Calculated properties

1. V_As close to the interface of Al2O3 and As-terminated In0.5Ga0.5As(001), 3.8 Å into the In0.5Ga0.5As from interface 1, the upper As-terminated (001) face of In0.5Ga0.5As against Al2O3, site bonded to 2 Ga + 2 In: r2SCAN meta-GGA (remark: one site in one model; one charge is only metastable; the defect moves or rebonds away from this site; includes a wider rearrangement of the stack; not converged with the cell's size; the same calculation in HSE06 missed its lab check) (-1/-3) charge transition level above the VBM of In0.5Ga0.5As 0.33 eV